Computed values

1. the gas-phase reaction SiH3N(C(CH3)(NCH3))(CH3) → SiH3NC(CH3)(NCH3) + CH3: optB88-vdW//PBE0-D3(BJ) (remark: not checked against measurements; a species has a lower, rearranged form) enthalpy change for the reaction at 298 K 325.5 kJ mol⁻¹
2. gas-phase reaction Ir(Me-amd)(chd) + H2 → IrH(chd) + HMe-amd, Me-amd: N,N'-dimethylacetamidinato, chd: 1,3-cyclohexadiene: r²SCAN-D4//PBE0-D3(BJ) (remark: not checked against measurements) ΔH(298 K) of reaction 139.6 kJ mol⁻¹
3. the gas-phase protolysis Co(tmeda)Cl2 + CH3OH → Co(tmeda)(CH3O)Cl + HCl, tmeda: tetramethylethylenediamine: ωB97M-V//ωB97X-D3(BJ) (remark: this method missed its lab check on transition metals' reaction enthalpies) molar reaction enthalpy Δ$_r$H at T = 298 K 94.9 kJ mol⁻¹, ΔG of reaction at 100 °C and 1 bar 99.0 kJ mol⁻¹, ΔG of reaction at 200 °C and 1 bar 100.4 kJ mol⁻¹, ΔG of reaction at 300 °C and 1 bar 101.9 kJ mol⁻¹, ΔG of reaction at 400 °C and 1 bar 103.3 kJ mol⁻¹
4. the gas-phase reaction Ti(C5Me5)(OMe)3 + SiH4 → Ti(C5Me5)H(OMe)2 + SiH3(OMe): ωB97M-V//PBE0-D3(BJ) (remark: not checked against measurements) ΔH(298 K) of reaction 39.1 kJ mol⁻¹, Gibbs free energy change of the reaction at 298 K and 1 bar 29 kJ mol⁻¹, Gibbs free energy change of the reaction at 500 K and 1 bar 22 kJ mol⁻¹, Gibbs free energy change of the reaction at 700 K and 1 bar 14 kJ mol⁻¹
5. gas-phase reaction Al(CH3CH(CH2)CH3)Br2 → Al(CH3CHCH2)Br2 + CH3: ωB97M-V//PBE0-D3(BJ) (remark: not checked against measurements) enthalpy change for the reaction at 298 K 331.2 kJ mol⁻¹
6. gas-phase reaction AlMe2(StBu) → AlMe2(SH) + Me2C=CH2: r²SCAN-D4//PBE0-D3(BJ) (remark: not checked against measurements) ΔH(298 K) of reaction 63.4 kJ mol⁻¹
7. gas-phase reaction Be(OiPr)2 → Be(OH)(OiPr) + propene: PBE0-D3(BJ) (remark: not checked against measurements) ΔH(298 K) of reaction 65.8 kJ mol⁻¹, entropy change of the reaction at 298 K and 1 bar 180 J/(mol K)
8. the gas-phase ligand exchange Ru(dmpd)2 + Al(CH3)3 → Ru(dmpd)(CH3) + Al(dmpd)(CH3)2, dmpd: 2,4-dimethylpentadienyl: PBE0-D3(BJ)//ωB97X-D3(BJ) (remark: not checked against measurements) molar reaction enthalpy Δ$_r$H at T = 298 K 210.7 kJ mol⁻¹
9. gas-phase reaction SiH2Cl2 → SiCl2 + H2: rev-vdW-DF2//PBE0-D3(BJ) (remark: not checked against measurements) enthalpy change for the reaction at 298 K 122.4 kJ mol⁻¹
10. gas-phase reaction CH3C(O)CHO → OCHCO + CH3: optB88-vdW//PBE0-D3(BJ) (remark: not checked against measurements) enthalpy change for the reaction at 298 K 312.6 kJ mol⁻¹
11. gas-phase reaction Zn(NEtMe)2 + H2O → Zn(NEtMe)(OH) + HNEtMe: PBE0-D3(BJ) (remark: not checked against measurements) ΔH(298 K) of reaction -19.8 kJ mol⁻¹, entropy change of the reaction at 298 K and 1 bar 39 J/(mol K)
12. gas-phase reaction HfI4 + cyclo[CH2SiH2CH2SiH2] → Hf(CH2SiH2CH2SiH2I)I3, second reactant: a molecular model of a carbosilane ring of two Si; surface modeled: a low-k organosilicate: PW6B95-D3(BJ)//ωB97X-D3(BJ) (remark: not checked against measurements; the new group bends back onto the metal, which a surface may not allow; the bond is only partly broken in the product) molar reaction enthalpy Δ$_r$H at T = 298 K -16.0 kJ mol⁻¹
13. the gas-phase reaction cymene → cyclo[C(CH3)CHCHC(CHCH3)CHCH] + CH3, cymene: p-cymene: ωB97M(2)//PBE0-D3(BJ) enthalpy change for the reaction at 298 K 328.3 kJ mol⁻¹
14. the gas-phase protolysis MoO2Br2 + H2O2 → MoO2(OOH)Br + HBr: ωB97M-V//ωB97X-D3(BJ) (remark: this method missed its lab check on transition metals' reaction enthalpies) molar reaction enthalpy Δ$_r$H at T = 298 K 15.0 kJ mol⁻¹, ΔG of reaction at 100 °C and 1 bar 19.9 kJ mol⁻¹, ΔG of reaction at 200 °C and 1 bar 21.0 kJ mol⁻¹, ΔG of reaction at 300 °C and 1 bar 21.9 kJ mol⁻¹, ΔG of reaction at 400 °C and 1 bar 22.7 kJ mol⁻¹
15. gas-phase insertion pathway from AlH(CH$_3$)$_2$ + SiF$_2$ to AlH(SiF$_2$CH$_3$)(CH$_3$): PBE0-D3(BJ)//ωB97X-D3(BJ) molar reaction enthalpy Δ$_r$H at T = 298 K -146.9 kJ mol⁻¹
16. formation of IrH(Me-amd)(NH$_2$)(CO) from Ir(Me-amd)(CO) and NH$_3$ by gas-phase oxidative addition, Me-amd: N,N'-dimethylacetamidinate: PW6B95-D3(BJ)//ωB97X-D3(BJ) (remark: the same calculation in ωB97M-V missed its lab check on transition metals' reaction enthalpies) molar reaction enthalpy Δ$_r$H at T = 298 K -115.5 kJ mol⁻¹
17. gas-phase reaction Si3H8 → Si2H6 + SiH2: r²SCAN-D4//PBE0-D3(BJ) (remark: not checked against measurements) enthalpy change for the reaction at 298 K 254.2 kJ mol⁻¹
18. gas-phase reaction Pt(MeCp)(CH3)3 → Pt(MeCp)(CH3) + C2H6: CCSD(T)//PBE0-D3(BJ) (remark: not checked against measurements; a ground state's spin is unsure) enthalpy change for the reaction at 298 K 96.8 kJ mol⁻¹
19. gas-phase reaction PH3 + HF → PH2F + H2: r²SCAN-D4//PBE0-D3(BJ) ΔH(298 K) of reaction 10.5 kJ mol⁻¹
20. gas-phase reaction Si(CH3)3(N(CH3)2) → SiH(CH3)3 + CH3NCH2: PBE0-D3(BJ) (remark: not checked against measurements) enthalpy change for the reaction at 298 K 156.1 kJ mol⁻¹, Δ$_r$S(298 K, 1 bar) 160 J/(mol K)
21. gas-phase reaction Zr(MeCp)2Me(OMe) + H2O → Zr(MeCp)2(OH)(OMe) + CH4: PBE0-D3(BJ) (remark: not checked against measurements) ΔH(298 K) of reaction -139.2 kJ mol⁻¹, entropy change of the reaction at 298 K and 1 bar -7 J/(mol K)
22. the gas-phase reaction TiCp(OMe)3 + H2O → TiCp(OH)(OMe)2 + MeOH: ωB97M-V//PBE0-D3(BJ) (remark: not checked against measurements) ΔH(298 K) of reaction 9.2 kJ mol⁻¹, Gibbs free energy change of the reaction at 298 K and 1 bar 7 kJ mol⁻¹, Gibbs free energy change of the reaction at 500 K and 1 bar 4 kJ mol⁻¹, Gibbs free energy change of the reaction at 700 K and 1 bar 0.0 kJ mol⁻¹
23. gas-phase reaction Mn(iPr-amd)2 + NH3 → Mn(NH2)(iPr-amd) + HiPr-amd, iPr-amd: N,N'-diisopropylacetamidinato: ωB97M(2)//PBE0-D3(BJ) (remark: not checked against measurements) ΔH(298 K) of reaction 96.5 kJ mol⁻¹
24. gas-phase reaction La(OMe)3 + H2O → La(OH)(OMe)2 + MeOH: PBE0-D3(BJ) (remark: not checked against measurements) ΔH(298 K) of reaction 7.5 kJ mol⁻¹, entropy change of the reaction at 298 K and 1 bar 18 J/(mol K)
25. gas-phase reaction In(OiPr)3 + H2S → In(OiPr)2(SH) + iPrOH: CCSD(T)//PBE0-D3(BJ) (remark: not checked against measurements) ΔH(298 K) of reaction -50.4 kJ mol⁻¹
26. gas-phase reaction Al(N(CH3)2)Cl2 → AlHCl2 + CH3NCH2: ωB97M-V//PBE0-D3(BJ) (remark: not checked against measurements) enthalpy change for the reaction at 298 K 183.6 kJ mol⁻¹
27. gas-phase reaction CHCCHCHCCH → CHCCHCCCH + H: rev-vdW-DF2//PBE0-D3(BJ) enthalpy change for the reaction at 298 K 406.1 kJ mol⁻¹
28. gas-phase ligand exchange Ir(acac)(CO)2 + Al(CH3)2Cl → IrCl(CO)2 + Al(acac)(CH3)2, acac: acetylacetonate: ωB97M-V//ωB97X-D3(BJ) (remark: not checked against measurements) molar reaction enthalpy Δ$_r$H at T = 298 K -6.0 kJ mol⁻¹, ΔG of reaction at 100 °C and 1 bar -11.4 kJ mol⁻¹, ΔG of reaction at 200 °C and 1 bar -13.2 kJ mol⁻¹, ΔG of reaction at 300 °C and 1 bar -14.9 kJ mol⁻¹, ΔG of reaction at 400 °C and 1 bar -16.8 kJ mol⁻¹
29. gas-phase reaction SiH3Br → SiHBr + H2: r²SCAN+rVV10//PBE0-D3(BJ) (remark: not checked against measurements) enthalpy change for the reaction at 298 K 205.0 kJ mol⁻¹
30. gas-phase reaction between ScCl$_3$ and atomic H yielding ScCl$_2$ and HCl by abstraction: r²SCAN-D4//ωB97X-D3(BJ) (remark: the same calculation in ωB97M-V missed its lab check on transition metals' reaction enthalpies) molar reaction enthalpy Δ$_r$H at T = 298 K 83.9 kJ mol⁻¹
31. gas-phase reaction vtms → CH3CHCH2 + Si(CH3)2, vtms: vinyltrimethylsilane, SiC5H12: rev-vdW-DF2//PBE0-D3(BJ) (remark: not checked against measurements) enthalpy change for the reaction at 298 K 243.6 kJ mol⁻¹
32. the gas-phase oxidative addition RhCl(PF3) + SiH2Cl2 → RhH(SiHCl2)Cl(PF3): CCSD(T)//ωB97X-D3(BJ) (remark: the same calculation in ωB97M-V missed its lab check on transition metals' reaction enthalpies) molar reaction enthalpy Δ$_r$H at T = 298 K -208.3 kJ mol⁻¹